Relaxed structures from a DFT study of interstitial H near the interface of orthorhombic HfO2(100) on amorphous SiO2

They can include metastable forms and reference structures, such as a clean host or a free molecule. Learned potentials proposed many of the starting structures, and made any amorphous part.

A periodic cell (HHf50O174Si37, charge -1), relaxed in HSE06:
262
Lattice="11.2608 0 0 0.0512 11.2991 0 0 0 25.829" pbc="T T T"
O 9.651 7.979 0.022
O 11.175 10.221 0.04
O 6.724 1.072 0.129
O 2.887 6.015 0.169
O 4.946 7.637 0.226
O 9.281 1.894 0.262
O 0.347 6.772 0.334
O 7.244 8.851 0.269
O 4.891 4.159 0.404
O 2.454 10.925 0.393
Hf 9.079 4.116 0.942
Hf 2.401 1.839 0.954
Hf 1.099 4.964 0.968
Hf 3.553 9.304 1.112
Hf 11.254 8.579 1.206
Hf 5.884 2.794 1.338
Hf 4.627 5.869 1.305
Hf 6.811 10.691 1.264
Hf 10.422 0.612 1.434
Hf 8.198 7.383 1.411
O 8.76 10.711 1.748
O 4.226 1.613 1.786
O 10.867 3.695 1.835
O 6.561 6.196 1.877
O 1.856 8.434 1.9
O 0.943 1.092 2.449
O 7.667 3.325 2.4
O 2.011 3.392 2.423
O 5.318 10.055 2.405
O 8.858 5.591 2.566
O 4.151 7.877 2.648
O 9.888 7.907 2.563
O 6.463 1.019 2.708
O 3.195 5.565 2.651
O 10.991 10.196 2.674
O 0.716 6.118 2.94
O 5.287 4.019 3.004
O 7.48 8.642 2.986
O 3.021 10.684 3.018
O 9.763 1.627 3.098
Hf 4.599 0.515 3.607
Hf 0.256 2.839 3.609
Hf 7.034 5.098 3.64
Hf 2.415 7.297 3.619
Hf 9.239 9.659 3.722
Hf 7.918 1.806 4.016
Hf 3.418 4.058 4.01
Hf 10.263 6.277 4.019
Hf 5.635 8.557 3.972
Hf 1.262 10.835 3.984
O 3.486 1.968 4.454
O 10.294 4.221 4.507
O 5.801 6.499 4.47
O 1.248 8.753 4.5
O 8.061 11.057 4.521
O 0.506 1.285 5.014
O 7.267 3.553 5.034
O 5.04 10.317 5.017
O 2.739 5.802 5.103
O 9.526 8.075 5.051
O 1.663 3.539 5.188
O 8.433 5.803 5.192
O 3.924 8.05 5.24
O 10.675 10.335 5.246
O 6.146 1.292 5.289
O 9.123 2.017 5.739
O 4.65 4.248 5.703
O 0.174 6.514 5.712
O 6.918 8.79 5.676
O 2.451 11.046 5.713
Hf 2.281 1.799 6.267
Hf 9.057 4.067 6.282
Hf 4.543 6.322 6.27
Hf 0.072 8.599 6.269
Hf 6.81 10.852 6.278
Hf 10.312 0.622 6.613
Hf 1.353 5.11 6.646
Hf 8.082 7.395 6.593
Hf 3.621 9.637 6.619
Hf 5.816 2.86 6.652
O 10.888 3.961 7.143
O 6.388 6.203 7.094
O 1.908 8.506 7.125
O 4.099 1.725 7.174
O 8.634 10.768 7.151
O 0.823 1.136 7.586
O 9.863 7.921 7.628
O 5.38 10.194 7.639
O 7.59 3.421 7.684
O 3.134 5.64 7.666
O 8.735 5.662 7.808
O 4.251 7.935 7.837
O 10.999 10.173 7.806
O 6.476 1.144 7.924
O 1.984 3.372 7.864
O 0.76 6.226 8.329
O 7.491 8.514 8.318
O 9.719 1.727 8.382
O 5.22 3.933 8.399
O 3.052 10.771 8.367
Hf 0.18 2.86 8.911
Hf 6.9 5.196 8.885
Hf 2.493 7.379 8.878
Hf 9.194 9.676 8.856
Hf 4.693 0.649 8.957
Hf 10.177 6.365 9.185
Hf 1.219 10.789 9.188
Hf 7.886 1.905 9.312
Hf 3.395 4.009 9.341
Hf 5.663 8.659 9.278
O 1.206 8.714 9.648
O 5.656 6.567 9.666
O 10.218 4.304 9.778
O 8.232 11.199 9.916
O 3.477 1.957 9.98
O 0.576 1.222 10.108
O 2.721 5.793 10.235
O 9.558 8.106 10.213
O 5.117 10.423 10.225
O 10.653 10.298 10.33
O 7.245 3.694 10.36
O 8.35 5.949 10.361
O 1.52 3.533 10.485
O 3.856 8.169 10.514
O 6.136 1.435 10.556
O 6.956 8.905 10.927
O 4.616 4.285 11.036
O 11.276 6.476 11.013
O 9.072 2.178 11.079
O 2.212 10.835 11.117
Hf 8.967 4.26 11.44
Hf 4.413 6.387 11.432
Hf 0.128 8.583 11.422
Hf 9.918 0.376 11.625
Hf 2.086 1.649 11.571
Hf 6.69 10.912 11.62
Hf 8.194 7.532 11.818
Hf 1.215 5.117 11.92
Hf 5.882 3.036 12.078
O 6.345 6.338 12.134
O 1.813 8.259 12.306
Hf 3.309 9.535 12.301
O 10.736 3.946 12.509
O 8.421 10.969 12.529
O 0.226 1.448 12.591
O 2.965 5.851 12.799
O 3.482 0.939 12.903
O 8.749 5.792 12.939
O 9.87 8.13 12.87
O 10.949 10.266 12.89
O 2.118 3.301 12.955
O 6.104 1.237 13.058
O 5.189 10.333 13.055
O 7.45 3.804 13.173
O 4.599 7.714 13.157
Si 10.786 2.626 13.451
Si 6.077 7.202 13.547
O 7.272 8.236 13.52
H 9.395 2.161 13.646
O 4.644 3.4 13.596
Si 4.805 0.501 13.731
O 0.774 5.817 13.786
Si 10.315 9.246 13.982
Si 7.799 5.144 14.101
Si 3.159 3.475 14.217
O 2.735 9.837 14.204
Si 2.258 6.088 14.309
O 6.476 5.991 14.597
O 0.318 8.722 14.825
O 0.179 2.764 14.895
O 2.904 4.829 15.083
O 9.185 9.588 15.093
O 2.521 7.394 15.202
Si 1.893 8.89 15.18
O 4.808 0.682 15.358
O 2.895 2.332 15.359
O 8.709 4.98 15.432
O 0.463 0.322 16.003
Si 11.231 1.841 16.191
Si 4.118 1.855 16.278
O 9.519 7.345 16.422
O 9.63 1.735 16.483
O 5.081 3.159 16.494
Si 9.207 8.933 16.583
Si 9.415 5.757 16.678
O 1.806 9.484 16.712
O 10.805 4.999 17.029
Si 0.592 10.459 17.142
O 7.52 3.065 17.27
O 0.678 2.652 17.395
O 7.778 9.132 17.378
O 10.426 9.683 17.367
Si 6.059 3.564 17.703
O 3.677 1.43 17.798
Si 8.763 2.191 17.76
Si 11.098 3.826 18.119
O 6.106 5.134 18.128
O 8.63 5.566 18.064
O 8.192 0.903 18.54
O 0.89 11.282 18.51
O 9.745 3.101 18.68
Si 7.076 8.908 18.843
O 5.585 2.721 19
Si 7.343 5.805 18.967
O 5.464 9.049 19.144
Si 4.245 1.862 19.268
O 7.31 7.377 19.253
O 0.678 4.362 19.357
O 1.323 6.908 19.696
O 7.784 9.959 19.849
Si 8.451 0.1 19.909
Si 0.342 10.924 19.98
O 4.654 0.54 20.078
O 0.554 9.348 20.088
O 10.058 11.226 20.149
O 3.314 2.692 20.328
O 7.485 5.088 20.401
Si 1.191 5.452 20.385
O 3.1 8.755 20.409
Si 1.577 8.238 20.58
Si 4.709 8.803 20.577
O 2.654 5.106 20.934
O 1.03 0.459 21.128
O 7.93 0.981 21.137
O 5.105 4.361 21.184
O 5.198 7.456 21.33
Si 3.594 3.903 21.4
Si 4.69 0.205 21.663
Si 6.601 4.648 21.673
O 0.204 5.541 21.666
O 5.111 9.945 21.657
O 1.109 7.945 22.106
O 7.255 3.306 22.261
O 3.284 0.436 22.363
Si 7.24 1.707 22.366
O 5.741 1.126 22.469
Si 1.715 0.668 22.555
O 6.505 5.799 22.81
Si 0.474 6.634 22.835
Si 5.465 7.041 22.874
O 3.399 3.649 22.995
O 1.411 2.142 23.146
O 4.09 6.7 23.631
O 8.077 1.397 23.724
O 10.371 6.781 23.677
O 6.166 8.239 23.732
O 1.253 10.887 23.657
O 1.629 6.217 23.862
Si 2.535 2.852 24.119
Si 2.839 6.961 24.66
O 3.329 1.743 24.955
Si 7.913 1.913 25.227
O 2.668 8.485 25.158
Si 5.867 8.68 25.24
Si 1.155 11.066 25.243
Si 10.156 6.438 25.263
O 1.889 3.58 25.476
O 10.646 4.794 25.508
O 7.429 3.411 25.59
O 5.197 10.1 25.631
O 0.593 1.232 25.756
O 8.609 5.891 25.801

A periodic cell (HHf100O348Si74, charge +1), relaxed in HSE06:
523
Lattice="11.312 11.2991 0 -11.2096 11.2991 0 0 0 25.829" pbc="T T T"
O -1.623 7.967 0.006
O -0.108 10.227 0.038
O -1.561 19.274 0.016
O -0.036 21.518 0.045
O 2.929 17.316 0.136
O 2.862 6.01 0.172
O -6.318 7.65 0.22
O 4.929 7.645 0.218
O -4.499 12.386 0.152
O 6.764 12.371 0.152
O 0.327 6.758 0.326
O 7.234 8.84 0.257
O -4.02 8.853 0.28
O -1.94 13.213 0.299
O 9.324 13.2 0.287
O 0.401 18.07 0.316
O -8.806 10.925 0.394
O 2.436 10.915 0.379
O -6.346 15.447 0.432
O 4.92 15.445 0.422
Hf 1.079 4.952 0.95
Hf -8.807 13.137 0.943
Hf 2.447 13.132 0.943
Hf -2.129 15.419 0.949
Hf -2.19 4.108 0.95
Hf 1.149 16.266 0.957
Hf -7.71 9.295 1.086
Hf 3.539 9.291 1.077
Hf -0.014 8.572 1.181
Hf 0.044 19.869 1.195
Hf 4.615 5.88 1.286
Hf -4.457 10.695 1.26
Hf 6.805 10.677 1.257
Hf 4.666 17.175 1.275
Hf -3.069 7.377 1.403
Hf -0.791 11.909 1.432
Hf 10.476 11.907 1.43
Hf -5.329 14.095 1.358
Hf 5.929 14.088 1.35
Hf -3.016 18.679 1.398
O -0.399 3.694 1.848
O -2.509 10.71 1.76
O 8.757 10.705 1.752
O -6.987 12.904 1.793
O 4.27 12.903 1.785
O -0.34 15.007 1.848
O -4.712 6.187 1.879
O 1.846 8.427 1.895
O -4.658 17.489 1.88
O 1.909 19.73 1.894
O 0.944 1.092 2.449
O 2.014 3.394 2.433
O -5.94 10.056 2.41
O 5.31 10.055 2.397
O 0.989 12.389 2.449
O -3.536 14.625 2.422
O 7.717 14.62 2.419
O 2.064 14.685 2.438
O -2.408 5.588 2.576
O -7.106 7.877 2.645
O -1.373 7.903 2.55
O 4.148 7.882 2.639
O -2.355 16.892 2.574
O 3.249 16.862 2.634
O -1.327 19.204 2.555
O 3.224 5.568 2.668
O -0.269 10.189 2.669
O -4.746 12.318 2.725
O 6.512 12.311 2.723
O -0.215 21.49 2.674
O 0.724 6.114 2.945
O 0.769 17.427 2.939
O -3.778 8.628 3
O 7.477 8.647 2.98
O -8.238 10.681 3.029
O 3.014 10.683 3.017
O -5.912 15.289 3.042
O 5.341 15.298 3.029
O -1.494 1.62 3.11
O -1.442 12.924 3.113
Hf 0.262 2.836 3.605
Hf -4.232 5.094 3.635
Hf 2.414 7.294 3.603
Hf -6.615 11.81 3.6
Hf 4.64 11.807 3.591
Hf 0.311 14.135 3.604
Hf -4.178 16.393 3.638
Hf 2.467 18.595 3.603
Hf -2.024 9.657 3.704
Hf 9.237 9.66 3.701
Hf 3.423 4.055 4.011
Hf -0.994 6.275 4.006
Hf -5.627 8.556 3.962
Hf 5.632 8.557 3.953
Hf -9.998 10.835 3.973
Hf 1.259 10.832 3.97
Hf -3.288 13.109 4.014
Hf 7.97 13.106 4.011
Hf 3.472 15.353 3.997
Hf -0.946 17.578 4.008
O -0.957 4.222 4.519
O -5.456 6.5 4.481
O 5.807 6.501 4.48
O 1.252 8.751 4.502
O -3.191 11.057 4.533
O 8.075 11.058 4.531
O -7.718 13.261 4.471
O 3.543 13.263 4.462
O -0.9 15.524 4.524
O 1.303 20.048 4.501
O 0.514 1.283 5.015
O -1.727 8.074 5.044
O -6.212 10.319 5.029
O 5.05 10.317 5.011
O 0.565 12.581 5.017
O 7.327 14.856 5.049
O -1.677 19.375 5.045
O 2.742 5.804 5.113
O -3.932 14.856 5.053
O 2.795 17.098 5.095
O 1.673 3.534 5.211
O -2.825 5.806 5.197
O -7.333 8.05 5.245
O 3.93 8.051 5.236
O -0.587 10.338 5.245
O 1.725 14.83 5.211
O -2.771 17.105 5.2
O -0.535 21.637 5.248
O -5.05 12.595 5.31
O 6.214 12.594 5.311
O 0.173 6.512 5.72
O -4.34 8.796 5.687
O 6.926 8.793 5.676
O -8.803 11.043 5.717
O 2.459 11.046 5.711
O -6.554 15.548 5.721
O 4.709 15.547 5.713
O 0.228 17.812 5.718
O -2.077 13.323 5.754
O 9.18 13.324 5.752
Hf 0.075 8.597 6.247
Hf 0.121 19.896 6.245
Hf -2.192 4.072 6.271
Hf 4.558 6.322 6.257
Hf 6.828 10.849 6.261
Hf -4.432 10.853 6.265
Hf -8.914 13.089 6.26
Hf 2.35 13.087 6.257
Hf -2.138 15.37 6.275
Hf 4.608 17.613 6.254
Hf 1.359 5.114 6.639
Hf -3.173 7.396 6.573
Hf -7.621 9.639 6.602
Hf 3.638 9.638 6.593
Hf -0.883 11.927 6.592
Hf 10.366 11.926 6.592
Hf -5.374 14.167 6.649
Hf 5.887 14.167 6.645
Hf 1.405 16.404 6.631
Hf -3.122 18.698 6.578
O -4.864 6.211 7.106
O 1.914 8.521 7.124
O -4.805 17.505 7.105
O 1.958 19.831 7.13
O -0.364 3.963 7.158
O -2.62 10.794 7.165
O 8.637 10.792 7.172
O -7.099 13.036 7.2
O 4.164 13.042 7.184
O -0.314 15.255 7.17
O 0.822 1.132 7.572
O -1.399 7.934 7.625
O 5.393 10.204 7.633
O 0.883 12.435 7.584
O -1.345 19.23 7.629
O 3.146 5.64 7.678
O -5.858 10.202 7.669
O -3.598 14.723 7.702
O 7.658 14.73 7.703
O 3.187 16.938 7.659
O -2.514 5.667 7.81
O -7.005 7.945 7.845
O 4.266 7.943 7.831
O -0.26 10.175 7.797
O -2.454 16.964 7.819
O -0.22 21.47 7.803
O 1.985 3.376 7.907
O -4.717 12.453 7.945
O 2.033 14.677 7.913
O 6.55 12.456 7.953
O 0.769 6.239 8.335
O -3.757 8.525 8.327
O 7.507 8.534 8.324
O 0.816 17.542 8.327
O -1.521 1.744 8.418
O -8.189 10.787 8.353
O 3.07 10.777 8.358
O -1.466 13.035 8.419
O -5.963 15.247 8.411
O 5.292 15.25 8.412
Hf 2.498 7.404 8.848
Hf 2.53 18.685 8.833
Hf 0.176 2.881 8.911
Hf -4.334 5.197 8.88
Hf -2.063 9.7 8.851
Hf 9.195 9.698 8.861
Hf -6.489 11.932 8.936
Hf 4.773 11.934 8.928
Hf 0.238 14.167 8.925
Hf -4.282 16.495 8.88
Hf -10.044 10.793 9.11
Hf 1.222 10.786 9.128
Hf -1.089 6.397 9.158
Hf -1.033 17.704 9.169
Hf 3.418 4.033 9.312
Hf -5.568 8.666 9.261
Hf 5.683 8.672 9.263
Hf -3.304 13.205 9.317
Hf 7.95 13.22 9.33
Hf 3.47 15.312 9.317
O 1.21 8.737 9.638
O -5.583 6.586 9.668
O 5.691 6.581 9.668
O 1.288 20.038 9.663
O -0.99 4.331 9.808
O -0.896 15.646 9.84
O -3.049 11.198 9.934
O 8.27 11.224 9.964
O 3.575 13.248 9.967
O -7.666 13.264 9.986
O 0.651 1.234 10.071
O 0.676 12.515 10.098
O 2.729 5.818 10.23
O -1.697 8.14 10.212
O 5.147 10.432 10.226
O 2.785 17.105 10.22
O -1.633 19.437 10.217
O -0.598 10.345 10.334
O -6.206 10.41 10.301
O -2.881 5.955 10.368
O -3.925 14.991 10.38
O 7.325 15.004 10.386
O -2.815 17.244 10.372
O -0.52 21.641 10.352
O -7.395 8.16 10.508
O 3.875 8.167 10.495
O 1.605 3.54 10.589
O -5.045 12.733 10.581
O 6.217 12.748 10.601
O 1.662 14.817 10.605
O -4.298 8.927 10.939
O 6.977 8.926 10.938
O 0 6.544 10.992
O -8.979 10.848 11.039
O -6.561 15.597 11.022
O 4.69 15.588 11.034
O 0.116 17.882 10.999
O -2.159 2.206 11.143
O 2.268 10.817 11.099
O -2.088 13.494 11.125
Hf 4.452 6.384 11.402
Hf 0.128 8.634 11.409
Hf 4.515 17.655 11.408
Hf 0.208 19.959 11.436
Hf -2.255 4.268 11.47
Hf 2.227 12.847 11.487
Hf -9.05 12.878 11.46
Hf -2.196 15.551 11.472
Hf -4.522 10.924 11.637
Hf 6.698 10.928 11.645
Hf -1.227 11.718 11.662
Hf 9.965 11.706 11.652
Hf 1.241 5.266 11.82
Hf -3.046 7.537 11.813
Hf 1.279 16.531 11.816
Hf -3.008 18.832 11.803
Hf -5.311 14.341 12.047
O -4.887 6.339 12.131
Hf -7.8 9.512 12.056
Hf 5.95 14.342 12.09
O -4.843 17.633 12.127
O 1.822 8.192 12.258
Hf 3.345 9.454 12.267
O 1.925 19.699 12.341
O -0.44 3.987 12.476
O -0.392 15.279 12.513
O 0.279 1.476 12.566
O 8.422 11.036 12.58
O -2.81 11.069 12.562
O 0.359 12.786 12.603
O 3.029 5.775 12.799
O 3.037 17.138 12.772
O -1.347 19.471 12.844
O -1.386 8.163 12.855
O -0.285 10.286 12.908
O 3.516 12.341 12.944
O -0.267 21.611 12.947
O -2.494 5.795 12.96
O 5.152 10.372 13.041
O -7.818 12.19 12.972
O -2.448 17.082 12.95
O -6.647 7.726 13.115
O 4.612 7.721 13.118
O -6.111 10.334 13.073
O -5.154 12.547 13.064
O 6.128 12.57 13.107
O 1.899 3.252 13.208
O -3.762 15.086 13.184
O 7.511 15.101 13.196
O 1.945 14.61 13.266
Si 0.281 2.866 13.363
Si 0.344 14.17 13.415
Si -5.168 7.217 13.536
Si 6.088 7.2 13.537
O 7.276 8.237 13.514
O -3.982 8.259 13.506
O -6.697 14.637 13.52
O 4.595 14.752 13.561
O 0.824 5.818 13.746
Si -6.433 11.805 13.739
O 0.851 17.19 13.732
Si 4.824 11.823 13.753
Si -0.926 9.248 13.995
Si -0.964 20.57 13.989
Si -3.457 5.149 14.12
O 2.729 9.83 14.133
Si -3.414 16.434 14.106
Si 3.156 3.471 14.336
Si 2.302 6.089 14.286
O -8.656 9.963 14.316
Si 2.33 17.452 14.261
H -8.965 10.872 14.41
Si 3.227 14.842 14.368
O -4.79 6.005 14.586
O -4.753 17.278 14.579
O -0.24 2.672 14.826
O 0.344 8.679 14.793
O 0.29 19.992 14.835
O -0.224 13.959 14.86
O 2.905 4.843 15.134
Si 1.915 8.887 15.139
O -2.046 9.589 15.108
O 9.113 9.599 15.091
O 2.96 16.24 15.129
O 2.603 18.788 15.126
O 2.576 7.403 15.153
Si 1.819 20.177 15.263
O -6.468 11.96 15.368
O 4.794 11.985 15.378
O -8.384 13.599 15.415
O -2.531 16.277 15.443
O -2.586 4.978 15.464
O 2.922 13.7 15.473
O -10.804 11.586 15.952
O 0.441 11.593 15.983
Si -0.197 1.776 16.163
Si -0.204 13.048 16.195
Si -7.14 13.114 16.329
Si 4.161 13.146 16.348
O -1.762 7.338 16.421
O -1.774 18.658 16.416
O 5.136 14.449 16.515
O -6.219 14.451 16.477
Si -2.033 8.929 16.604
O -1.756 12.837 16.589
O 9.57 12.873 16.567
Si -2.115 20.238 16.586
Si -1.863 5.756 16.701
O 1.851 9.501 16.652
Si -1.855 17.07 16.694
O 1.736 20.777 16.773
O -0.463 5.003 17.007
O -0.456 16.329 17.045
Si 0.626 10.438 17.13
O -3.781 14.379 17.225
Si 0.513 21.777 17.172
O 0.603 2.647 17.258
O 0.564 13.928 17.308
O 7.559 14.342 17.327
O 7.67 9.136 17.374
O -3.452 9.152 17.403
O -0.779 9.633 17.369
O -0.899 20.996 17.369
Si -5.232 14.885 17.684
Si 6.104 14.872 17.738
O -7.573 12.678 17.832
Si 8.774 13.448 17.845
Si -2.598 13.473 17.809
O 3.734 12.71 17.852
Si -0.17 3.812 18.078
O -2.618 5.547 18.099
Si -0.206 15.111 18.101
O 6.164 16.447 18.129
O -5.183 16.453 18.094
O -2.652 16.871 18.064
O 0.999 11.228 18.493
O -10.553 11.374 18.494
O -1.5 3.078 18.675
O 8.21 12.195 18.667
O -3.274 12.291 18.664
O -1.573 14.41 18.651
Si -4.161 8.906 18.868
Si 6.978 8.899 18.852
Si -3.913 5.8 18.992
O 5.615 14.049 19.035
O -5.704 14.054 18.981
Si -3.947 17.101 18.958
O 7.22 7.368 19.246
O -5.775 9.044 19.15
O 5.371 9.047 19.155
O 0.71 4.335 19.294
O -3.923 7.373 19.264
Si -7 13.152 19.298
Si 4.304 13.156 19.322
O 0.672 15.596 19.337
O 1.328 18.153 19.643
O 1.237 6.91 19.68
O -3.451 9.944 19.884
O 7.707 9.914 19.87
Si 0.326 10.941 19.933
O -1.208 11.333 19.872
Si -2.789 11.411 19.925
O 0.691 20.642 19.934
Si 8.458 11.328 19.997
Si 0.346 22.197 19.988
O 0.46 9.363 20.132
O -6.534 11.847 20.098
O 4.757 11.847 20.122
Si 1.169 5.437 20.347
O 10.005 11.08 20.257
O -7.957 13.967 20.339
O -3.797 5.066 20.418
O -8.145 8.647 20.376
O 3.015 8.746 20.41
O 3.349 13.968 20.363
O -3.793 16.358 20.374
Si 1.188 16.705 20.354
Si 1.622 19.489 20.509
Si 1.489 8.235 20.58
Si -6.546 8.765 20.572
Si 4.622 8.785 20.59
O 2.647 5.119 20.882
O 2.652 16.376 20.91
O -10.194 11.713 21.124
O 0.982 11.783 21.125
O 7.943 12.191 21.23
O -6.139 15.603 21.195
O 5.116 15.687 21.192
O -6.014 7.435 21.326
O 5.127 7.432 21.327
O -3.168 12.188 21.264
Si 3.545 3.898 21.391
Si 3.613 15.205 21.41
O 0.195 5.484 21.645
O 0.213 16.824 21.643
O -6.201 9.916 21.661
O 5.022 9.912 21.687
Si -6.522 11.484 21.679
Si 4.707 11.482 21.702
Si -4.644 15.908 21.665
Si 6.62 15.925 21.685
O 1.082 19.251 22.023
O 1.043 7.91 22.103
O -3.964 14.568 22.232
O 3.271 11.746 22.326
O 7.238 14.558 22.254
O -7.932 11.751 22.36
Si -3.95 12.974 22.398
Si 7.242 12.966 22.419
Si 1.706 11.981 22.537
O -5.443 12.371 22.484
Si -9.507 11.946 22.55
O 5.751 12.367 22.558
O -4.762 5.766 22.836
Si 0.438 6.582 22.818
O -4.741 17.069 22.792
Si 0.491 17.939 22.791
Si -5.779 7.028 22.876
Si 5.432 7.016 22.863
O 3.327 3.668 22.985
O 3.421 14.963 23.006
O 1.375 2.115 23.143
O 1.424 13.453 23.145
O 4.068 6.677 23.643
O 1.213 10.896 23.646
O 4.142 18.017 23.619
O -0.925 6.723 23.662
O -5.074 8.226 23.734
O 6.149 8.211 23.717
O -10.003 10.864 23.659
O -0.857 18.072 23.663
O -3.127 12.712 23.77
O 8.117 12.698 23.759
O 1.668 17.557 23.81
O 1.598 6.189 23.856
Si 2.494 2.844 24.107
Si 2.558 14.149 24.113
Si 2.804 6.941 24.649
Si 2.877 18.271 24.629
O -7.899 13.047 24.944
O 3.352 13.033 24.944
O 2.635 8.467 25.15
Si -5.386 8.684 25.231
Si 5.86 8.674 25.218
Si -10.105 11.059 25.241
Si 1.134 11.07 25.23
Si -1.058 17.734 25.25
O 2.713 19.79 25.151
Si -1.127 6.42 25.254
Si -3.307 13.229 25.259
Si 7.953 13.213 25.253
O 1.861 3.569 25.472
O -0.634 4.775 25.511
O 1.929 14.874 25.483
O -0.567 16.09 25.509
O -6.057 10.105 25.623
O 5.193 10.096 25.614
O -3.796 14.725 25.621
O 7.463 14.709 25.617
O 0.589 1.224 25.757
O -2.668 5.88 25.811
O 0.629 12.533 25.759
O -2.604 17.188 25.802
